First-principles data

At the TPSS level, a neutral Li interstitial in Sn3Ge3N8 [R-3m] (28-atom cell, from the pure elements) (remark: doubtful: it includes the strain energy of another functional's geometry) shows a ΔE<sub>f</sub> of 1.01 eV. At the DFT-PBEsol level, a neutral aluminum-site vacancy in B2 AlRh [Pm-3m, #221] (supercell of 32 atoms, under rhodium-rich conditions) shows a ΔE<sub>f</sub> of 0.31 eV. At the DFT (LDA) level, a neutral C vacancy (site 2 of 2) in C [C2/m] (36-atom cell, from the pure elements) (remark: doubtful: it includes the strain energy of another functional's geometry) shows a ΔE<sub>f</sub> of 8.16 eV. At the SevenNet-l3i5 (machine-learned potential) level, a neutral silicon-site vacancy (4-fold site) in GeSi<sub>5</sub>N<sub>8</sub> [R-3m, #166] (28-atom host supercell, chemical potentials taken from the elemental phases) shows a ΔE<sub>f</sub> of 9.75 eV. According to MACE-MPA-0 (machine-learned potential), a neutral Sb vacancy in Al5P3Sb2 [I-4m2] (30-atom cell, from the pure elements) has a ΔE<sub>f</sub> of 2.38 eV. According to optB88-vdW, a neutral silicon-site vacancy (site 5 of 7) in Si<sub>7</sub>C [C2/m, #12] (supercell of 32 atoms, under silicon-rich conditions) (remark: doubtful: it includes the strain energy of another functional's geometry) has a ΔE<sub>f</sub> of 1.60 eV. At the DFT (r2SCAN) level, a neutral fluorine-site vacancy in matlockite-type BaFCl (24-atom host supercell, chemical potentials taken from the elemental phases) shows a ΔE<sub>f</sub> of 6.71 eV. At the PET-OMat-S+D3(BJ) (machine-learned potential) level, neutral copper in an interstitial position in tetragonal CsAuCl<sub>3</sub> perovskite (30-atom host supercell, chemical potentials taken from the elemental phases) shows a ΔE<sub>f</sub> of 0.66 eV. At the DFT-PBEsol level, a neutral Tl-on-Rb antisite in RbTlTe [Pnma] (24-atom cell, from the pure elements) shows a ΔE<sub>f</sub> of 1.42 eV. At the LAK level, neutral scandium on the bismuth site (site 2 of 2) in ScBi<sub>2</sub>AlO<sub>6</sub> (scandium bismuth aluminum oxide) [R3, #146] (30-atom host supercell, chemical potentials taken from the elemental phases) (remark: doubtful: it includes the strain energy of another functional's geometry) shows a ΔE<sub>f</sub> of -5.35 eV. At the PBE+D4 level, a neutral aluminum-site vacancy in GaAlAsSb [R3m, #160] (biaxially strained by +0.8% in the (0001) plane (ordered-cell indices), supercell of 28 atoms, chemical potentials of the pure elements) (remark: doubtful) shows a ΔE<sub>f</sub> of 2.94 eV. At the DFT-PBEsol level, neutral phosphorus on the antimony site (site 2 of 2) in In<sub>4</sub>PAsSb<sub>2</sub> [R3m, #160] (32-atom host supercell, chemical potentials taken from the elemental phases) shows a ΔE<sub>f</sub> of -0.21 eV.